Computed values

α-lanthanum sulfide, (101) surface by r²SCAN (remark: on (101), next to La and S) → energy of H2's fragments side by side in r2SCAN -0.24 eV
AlCuP2S6 in R3, #146 by r2SCAN+D4 → computed band gap 2.54 eV
Zn2TeSe in P-4m2 by G0W0 from r2SCAN (with r2SCAN's spin-orbit coupling added) → computed least direct gap by G0W0 with spin-orbit coupling 2.06 eV, computed excess of the least direct gap over the band gap by G0W0 with spin-orbit coupling 0.00 eV
CaCTeO5 in Pbca, #61 by r2SCAN+rVV10 → bulk modulus 66 GPa